Simulation summary

RPBE//rev-vdW-DF2 predicts that the elementary step Mo(HCl)(NH2)* → Mo(NH2)* + HCl* on the Mo/N termination of β-Mo2N(001) (remark: only an estimate, as no saddle converged; further bonds break past the saddle; the top lies below the separated reactants or products) has an energy barrier for the surface reaction from the adsorbed initial state of 0.18 eV.

RPBE//rev-vdW-DF2 predicts that the reaction Mo(N(CH3)2)4* → Mo(N(CH3)2)3* + N(CH3)2* on Si-terminated tetragonal MoSi2(112) precovered with 3.6 N(CH3)2 per nm² (1.65 nm² cell) (remark: DFT didn't follow the whole path; the reactant is unbound in this method, so this means little) has an energy barrier for the surface reaction from the adsorbed initial state of 6.80 eV.

r2SCAN+rVV10//rev-vdW-DF2 gives the reaction H2* → 2 H* on Ru(0001) precovered with 2.5 acac per nm² (1.59 nm² cell, acac: acetylacetonate) (remark: the same calculation in rev-vdW-DF2 missed its lab check on clean surfaces' barriers) an energy barrier for the surface reaction from the adsorbed initial state of 0.01 eV, an Ea of the reverse step, with the products adsorbed apart as the reference of 0.73 eV and a transition-state energy referenced to the vapor-phase reactant of -0.56 eV.

r2SCAN+rVV10//rev-vdW-DF2 gives the reaction H2O* → OH* + H* on Rh(111) precovered with 7.0 Cl per nm² (1.01 nm² cell) (remark: the same calculation in rev-vdW-DF2 missed its lab check on clean surfaces' barriers; the slab's lower magnetic state isn't used) an energy barrier for the surface reaction from the adsorbed initial state of 1.60 eV, an Ea of the reverse step, with the products adsorbed apart as the reference of 0.60 eV, a transition-state energy referenced to the vapor-phase reactant of 0.85 eV and a transition-state destabilization relative to the clean surface, both energies referenced to the gas (positive = less stable) of 0.53 eV.

r2SCAN+rVV10//rev-vdW-DF2 predicts that *MoH2 → *MoH + *H over Mo(111) (remark: the same calculation in rev-vdW-DF2 missed its lab check) has an energy barrier for the surface reaction from the adsorbed initial state of 0.35 eV.

RPBE//rev-vdW-DF2 predicts that the step c-[CH(SiH)CHCHCHCH](ad) → c-[CH(Si)CHCHCHCH](ad) + H(ad) on the Si-terminated (011) facet of MnP-structured RhSi (b < a < c) has an energy barrier for the surface reaction from the adsorbed initial state of 0.38 eV.

rev-vdW-DF2 predicts that the reaction CH2CHCH2* → CH2CHCH* + H* on Ir(111) (remark: this method missed its lab check) has an energy barrier for the surface reaction from the adsorbed initial state of 0.47 eV.

optB88-vdW//rev-vdW-DF2 gives the reaction CpH* → (Cp)* + H* on Si-terminated NbSi2(10-12) (remark: the same calculation in rev-vdW-DF2 missed its lab check; the surface itself rearranges) an energy barrier for the surface reaction from the adsorbed initial state of 1.02 eV and a transition-state energy referenced to the vapor-phase reactant of -0.32 eV.

r2SCAN+rVV10//rev-vdW-DF2 gives the elementary step *Al(acac)Cl → *AlCl + *acac over Al/Sc-terminated Al3Sc(111) (acac: acetylacetonate) (remark: the same calculation in rev-vdW-DF2 missed its lab check; DFT didn't follow the whole path) an energy barrier for the surface reaction from the adsorbed initial state of 0.75 eV.

r2SCAN+rVV10//rev-vdW-DF2 predicts that the dissociation of adsorbed SiF3N(CH3)2 into adsorbed N(CH3)2 and SiF3 on the Si-terminated TaSi2(10-12) surface (remark: the same calculation in rev-vdW-DF2 missed its lab check) has an energy barrier for the surface reaction from the adsorbed initial state of 0.33 eV and a transition-state energy referenced to the vapor-phase reactant of -0.31 eV.

optB88-vdW//rev-vdW-DF2 gives the reaction Al(CH3CH(CH2)CH3)2(dmap)* → Al(CH3CH(CH2)CH3)2* + dmap* on Al/Ni-terminated NiAl(110) (dmap: 1-dimethylamino-2-propoxide) (remark: the same calculation in rev-vdW-DF2 missed its lab check; only an estimate, as no saddle converged) an energy barrier for the surface reaction from the adsorbed initial state of 0.85 eV and a transition-state energy referenced to the vapor-phase reactant of -1.18 eV.

optB88-vdW//rev-vdW-DF2 predicts that hydrogen loss from adsorbed SiHBr (SiHBr* → SiBr* + H*) on the Si/Ti-terminated C54-TiSi2(131) slab with bulk axes a < b < c (remark: the same calculation in rev-vdW-DF2 missed its lab check; further bonds break past the saddle; the top lies below the separated reactants or products) has an energy barrier for the surface reaction from the adsorbed initial state of 0.33 eV.

r2SCAN+rVV10//rev-vdW-DF2 gives the surface reaction SiCl2N(CH3)2_ads → N(CH3)2_ads + SiCl2_ads on tetragonal WSi2(112), Si termination (remark: the same calculation in rev-vdW-DF2 missed its lab check) an energy barrier for the surface reaction from the adsorbed initial state of 0.41 eV.

rev-vdW-DF2 predicts that *CH2NH2 → *CHNH2 + *H on Al3Ta(110) (Al-terminated) (remark: this method missed its lab check) has an energy barrier for the surface reaction from the adsorbed initial state of 1.51 eV.

optB88-vdW//rev-vdW-DF2 predicts that the reaction WO2(CH3)Cl* → WO2Cl* + CH3* on W(110) (remark: the same calculation in rev-vdW-DF2 missed its lab check; an earlier saddle may be higher; the saddle is mainly another motion than the bond's breaking) has an energy barrier for the surface reaction from the adsorbed initial state of 0.49 eV.

rev-vdW-DF2 predicts that the dissociation of adsorbed OH into adsorbed H and O on N/Ti-terminated TiN(100) (remark: this method missed its lab check) has an energy barrier for the surface reaction from the adsorbed initial state of 1.09 eV.